crystalline WYN2 on amorphous Al2O3 was studied in r2SCAN with HSE06 band edges (remark: a learned potential made the glass; doubtful), where its hole barrier equals 4.271 eV.

In(110) (I4/mmm) deposited on ZrB₂(101̄1) (P6/mmm) was studied in r2SCAN+rVV10, where its work of separation equals 1.85 J/m², its shortest distance across equals 2.31 Å and its contact potential equals -0.10 eV.